gaseous ScCl2(NHtBu), name: (tert-butylamido)dichloroscandium
functional: binary-encounter-Bethe (BEB) theory on G0W0 levels//ωB97X-D3(BJ)
remark: not checked against measurements
peak total electron-impact ionization cross section: 24.5 Å²
electron energy at the peak of the ionization cross section: 72 eV

gaseous BOI, name: iodooxoboron
functional: binary-encounter-Bethe (BEB) theory on G0W0 levels//ωB97X-D3(BJ)
remark: this method missed its lab check
peak total electron-impact ionization cross section: 7.63 Å²

gaseous BH(iPr)2, name: diisopropylborane
functional: binary-encounter-Bethe (BEB) theory on Hartree-Fock orbitals with an ωB97M-V threshold
remark: this method missed its lab check
peak total electron-impact ionization cross section: 18.4 Å²

gaseous B(CO), name: carbonylboron
functional: binary-encounter-Bethe (BEB) theory on Hartree-Fock orbitals with an ωB97M-V threshold
remark: this method missed its lab check
peak total electron-impact ionization cross section: 4.58 Å²